Calculated properties

Within HSE06, the point defect Cs$_{\mathrm{Na}}$ in double perovskite LaMgNaO$_6$Te (site fraction 1/4) is found to have a theoretical widest gap near the Fermi level of 4.259 eV and a theoretical gap between filled and empty levels of 4.259 eV.
Within LDA, YMo2Si2C (P4/mmm) is found to have a density of states within about 0.4 eV of the Fermi level of 0.556 states/eV per atom.